| formula | symmetry | functional | result |
|---|---|---|---|
| CsIn3 | I-4m2, tetragonal | DFT (r2SCAN) | hole mass (in the ab plane) 0.15 m_e; hole mass (along c) 0.93 m_e |
| LiMnIn2Br5 | Cmc21, orthorhombic | r2SCAN+U+rVV10 | hole mass (along c) 0.58 m_e; hole mass (along a) 0.73 m_e; hole mass (along b) 12 m_e |
| LiYMg2S4 | P2/m, monoclinic | DFT (r2SCAN) | hole mass (at 8° from [101]) 0.49 m_e; hole mass (at 8° from [10−1]) 1.1 m_e; hole mass (along b) 3.3 m_e |
| Tl4Pm3HoS8 | R-3m, rhombohedral | r2SCAN+rVV10 | hole mass (in the ab plane) 0.53 m_e; hole mass (along c) 0.21 m_e |
| CsGdSe2 | R-3m, rhombohedral | r2SCAN+rVV10 | hole mass (in the ab plane) 0.60 m_e; hole mass (along c) 4.1 m_e |
| MgPdTeO6 | P-31c, trigonal | DFT (r2SCAN) | hole mass (in the ab plane) 4.8 m_e; hole mass (along c) 2.1 m_e |
| CrV3O8 | Cm | r2SCAN+U | hole mass (along b) 2.3 m_e; hole mass (at 11° from [101]) 14 m_e |
| YAgSnS3 | Pnma | DFT (r2SCAN) | hole mass (along b) 0.33 m_e; hole mass (along a) 0.33 m_e; hole mass (along c) 2.2 m_e |
| K14Ba2O9 | P-3, trigonal | DFT (r2SCAN) | hole mass (in the ab plane) 18 m_e; hole mass (along c) 37 m_e |
| TlTcH2Cl8 | C2/m, monoclinic | r2SCAN+rVV10 | hole mass (along c) 0.12 m_e; hole mass (normal to the bc plane) 7.0 m_e; hole mass (along b) 12 m_e |
| CaCrO3 | C2/c, monoclinic | r2SCAN+U | hole mass (at 2° from c) 1.6 m_e; hole mass (along b) 1.9 m_e; hole mass (at 2° from the normal to the bc plane) 7.8 m_e |
| VP2O7 | Fdd2, orthorhombic | r2SCAN+U | hole mass (along b) 47 m_e |
| C18H16S2 | P-1, triclinic | r2SCAN+rVV10 | hole mass (at 10° from a) 6.9 m_e; hole mass (at 5° from [111]) 16 m_e; hole mass (at 6° from [01−1]) 18 m_e |
| Li4SiSe4 | Cmcm, orthorhombic | DFT (r2SCAN) | hole mass (along a) 0.80 m_e; hole mass (along c) 1.1 m_e; hole mass (along b) 1.3 m_e |
| C19H13ClO | Pc, monoclinic | r2SCAN+rVV10 | hole mass (along c) 3.3 m_e; hole mass (along b) 4.7 m_e |
| CsK2Sn2Br7 | Imm2, orthorhombic | r2SCAN+rVV10 | hole mass (along a) 0.22 m_e; hole mass (along c) 0.94 m_e |